DFT results

(001) CsPtSi surface in P4/nmm, no. 129 by PBE → workfunction 1.8 eV
Ca3PI3 in Pm-3m, no. 221 by HSE06 → theoretical band-gap energy 2.1 eV
Si–CH2–Si dimer capped with Cl (left) and F (right) at +1.2 percent applied strain by r2SCAN ΔSCF with a full core hole → Si 2p chemical shift for the right-hand atom 1.00 eV
GaSb incorporating 40% AlSb and 10^19.87 beryllium atoms per cm³, grown at 700 °C with anion share 0.92 under a hydrogen pressure of 10^−3 bar and subsequently heat-treated at 350 °C by r2SCAN → log10 of the p-type carrier density in 1/cm³ 19.87, EA − EV 0.0177 eV, log10 of the solid solubility limit in atoms/cm³ 20.50, supersaturation Δμ -0.345 eV
Ni2RuZnGa2 in Pmma, no. 51 by r2SCAN → magnetic moment per atom 0.0 μB/atom
barium gallate in P21, no. 4 by HSE06 → theoretical minimum direct band gap 4.95 eV
CuNb3PS4 in Pmm2, no. 25, element: Cu, temperature: 600, vacancies: 0 by PET-MAD, by classical dynamics (remark: an upper limit) → log10 D*(Cu) at 600 K (value or upper limit, perfect crystal, universal-potential MD) -6.81 cm²/s
brannerite-type ZnV2O6 in C2/m by r2SCAN+rVV10 → E_f -2.4 eV/atom
Cu on B in LEV-type silica with 4 Ge by PBE-D4 → Eb(N2) 85.0 kJ/mol, Eb(CO2) 41.0 kJ/mol, density 1.95 g/cm^3, maximum diameter of a sphere that can diffuse through 2.7 Å
(121) Dy3Ag4Ge4 surface in Immm, no. 71 by r2SCAN → specific surface energy 1.1 J m⁻²
Pt3Cd in Cmmm by PBE → magnetic moment per atom 0.0 μB/atom
Ag3VS4 in Pmn21, no. 31 by r2SCAN → E_f -0.5 eV/atom
(001) Cs2PdPt2O4 surface in C2/m, no. 12 by r2SCAN+rVV10 → specific surface energy 0.2 J m⁻²
potassium dihydrogen orthovanadate in Fdd2, no. 43 by HSE06 → theoretical band-gap energy 5.6 eV
Ir3Cu on Ir(111) at 250 °C and +1% strain by PBE → normalized first moment of the d-projected DOS -2.07 eV, lowest swap energy with the first subsurface layer -0.31 eV, energy change upon adsorption of CO -2.16 eV, metal–CO stretching wavenumber at the top site 517 cm^-1, C–O stretching mode of atop-bound CO 2035 cm^-1
CaAlSiH in P3m1, no. 156 by r2SCAN+rVV10 → volume per atom 17 Å³ per atom